DFT results

According to B3LYP-D4/C-PCM, intermediate 1 in the scission of the In-N bond of InN (cluster model In(OH)F(H2O)-NHIn(OH)2(H2O)) by the HF2⁻ anion in an aqueous medium (3 further explicit waters, etchant at 1 mol/L, a path on which the metal first binds the new group; at this point: with the bond whole and a new group other than water on the metal) has an internuclear distance of the scissile In–N bond to the leaving group of 2.223 Å.
According to PBE0-D3(BJ), gaseous [In(NMe2)]2 has an In-N bond distance, center to ligand of 2.347 Å, an IAO charge on the central In of 0.37 e, a q_Bader(In), central atom of 0.62 e and a distance between the two central atoms of 3.584 Å.
According to B3LYP-D4/C-PCM, aqueous InCl2(H2O)-NH2 (before any attack on the bond shown by the dash, its lowest tautomer has a proton moved) has an internuclear distance of the scissile In–N bond to the leaving group of 2.212 Å.
At the B3LYP-D4/C-PCM level, the TS1 structure for attack of HBr on InCl2(H2O)-NH2 (a molecular model of InN) leading to In–N cleavage in water (3 further explicit waters, etchant at 1 mol/L, its parts already together, a path on which the metal first binds the new group; at this point: In-Br forms) (remark: the vibrations don't confirm a saddle) shows an internuclear distance of the scissile In–N bond to the leaving group of 2.237 Å, an imag. freq. (abs. value) of 26 cm⁻¹, a length of the forming In–Br bond of 3.814 Å and a bond angle between the attacking and departing groups of 66 °.